formula	system	theory	remark	result
CuI + N2H4 → Cu(NH2)2I (gas phase, oxidative addition)	-	ωB97X-D3(BJ)	spin-contaminated; the path may end in a higher isomer of the product	nitrogen–nitrogen distance for the ruptured bond in the reaction product 3.61 Å; Mayer bond order between the formerly bonded N atoms in the product 0.06; shorter new Cu-N bond length in the product 1.80 Å; product-state Mayer bond order of the shorter Cu-N bond formed 1.02; copper–nitrogen separation, longer new bond in the product 1.88 Å; Mayer bond order of the longer newly formed Cu-N bond in the product 0.69
pre-reaction complex of the gas-phase oxidative addition CoCl2 + N2H4 → Co(NH2)2Cl2	multiplicity = 4	ωB97X-D3(BJ)	-	internuclear distance R(N-N) of the bond that undergoes scission 1.43 Å; MBO(N–N), bond broken by the reaction 1.06; r(Co–N) for the shorter of the bonds formed in the reaction 2.09 Å; cobalt–nitrogen Mayer bond order for the shorter bond formed during the reaction 0.45; Co–N distance for the longer bond formed in the reaction 2.92 Å; bond order from Mayer analysis of the longer Co–N bond formed on going from reactants to products 0.00
the reactant complex of the gas-phase oxidative addition Rh(hfac)(CO)2 + N2H4 → Rh(hfac)(NH2)2(CO)2	singlet; hfac: hexafluoroacetylacetonate	ωB97X-D3(BJ)	-	internuclear distance R(N-N) of the bond that undergoes scission 1.43 Å; MBO(N–N), bond broken by the reaction 1.07; r(Rh–N) for the shorter of the bonds formed in the reaction 2.12 Å; rhodium–nitrogen Mayer bond order for the shorter bond formed during the reaction 0.46; Rh–N distance for the longer bond formed in the reaction 3.01 Å; bond order from Mayer analysis of the longer Rh–N bond formed on going from reactants to products 0.02